- Yb2GeSe4 in P21/m: r2SCAN+rVV10 nearest neighbours (Ge–Se) 2.37 Å, nearest neighbours (Yb–Se) 2.90 Å